First-principles data

Crystal & Space group & Method & Voigt–Reuss–Hill shear modulus [GPa] & Modulus of elasticity (Hill average) [GPa] & Second-order elastic constant C$_{11}$ [GPa] & Second-order elastic constant C$_{12}$ [GPa] & Second-order elastic constant C$_{13}$ [GPa] & Second-order elastic constant C$_{33}$ [GPa] \\
\hline
BaPbNb2O6 & P4/mmm & MACE-MPA-0 (machine-learned potential) & 56.62 & 152.6 & 285.7 & 110.2 & 114.4 & 257.8 \\
AgSbI$_{4}$ & P3m1, No. 156 & PBE+D3(BJ) & 2.72 & 7.91 & 33.57 & 25.48 & 26.46 & 51.57 \\